With DD-PBE0 on HSE06 geometries, we obtain for a pair made of Sc at the Si position and O at an interstitial site in 4H-SiC (4H polytype, charge +1, spin 1, on the quasi-cubic site of Si, about C1 symmetry, nucleus: Sc with 1 O at 2.03 Å and 5 C at 2.08 to 2.63 Å, part of the defect, 2.48 Å from the atom with the most spin) (remark: not checked against measurements; the ground state is unsure) a C$_Q$(⁴⁵Sc) of 31.0 MHz.
With r2SCAN on HSE06 geometries, we obtain for a pair made of Ga at the Mg position and Sc at the Mg position in rock-salt MgO (charge -1, spin 1/2, about C2v symmetry, nucleus: Sc with 6 O at 2.15 to 2.32 Å, part of the defect and with the most spin) (remark: not checked against measurements; the sign means little, as η is near 1) a C$_Q$(⁴⁵Sc) of -6.80 MHz.
Calculations on a pair made of Sc at the Hf position and Ta at the Hf position in polar orthorhombic HfO$_2$ (#29) (charge -1, spin 1/2, about C1 symmetry, nucleus: Sc with 7 O at 2.12 to 2.34 Å, part of the defect, 3.67 Å from the atom with the most spin) with HSE06 (remark: not checked against measurements; the electron may be partly the host's own) yield a C$_Q$(⁴⁵Sc) of 10.9 MHz and an asymmetry parameter of the electric-field-gradient (EFG) tensor of 0.59.
Calculations on a pair made of Ca at the Ga position and Sc at the Ga position in wurtzite GaN (#186) (charge +1, spin 1, about Cs symmetry, nucleus: Sc with 4 N at 2.02 to 2.08 Å, part of the defect, 4.84 Å from the atom with the most spin) with r2SCAN on HSE06 geometries (remark: not checked against measurements) yield a C$_Q$(⁴⁵Sc) of 7.64 MHz.
With DD-PBE0 on HSE06 geometries, we obtain for a pair made of Sc at the Hf position and a vacant O site in ordered Hf$_{0.5}$Zr$_{0.5}$O$_2$ (#7) (polar orthorhombic phase, Hf and Zr in alternate (001) planes, charge +2, spin 1/2, on the O site with 2 Hf and 1 Zr at a mean 2.11 Å, about C1 symmetry, nucleus: Sc with 6 O at 2.05 to 2.24 Å, part of the defect, 2.24 Å from the atom with the most spin) (remark: not checked against measurements; the sign means little, as η is near 1) a C$_Q$(⁴⁵Sc) of -31.8 MHz.
Calculations on Sc at the Zr position in monoclinic ZrO$_2$ (charge +1, spin 1, about C1 symmetry, nucleus: Sc with 7 O at 2.10 to 2.22 Å, part of the defect, 2.16 Å from the atom with the most spin) with PBEsol on HSE06 geometries (remark: not checked against measurements; a lower, rearranged state exists; the sign means little, as η is near 1) yield a C$_Q$(⁴⁵Sc) of 8.43 MHz.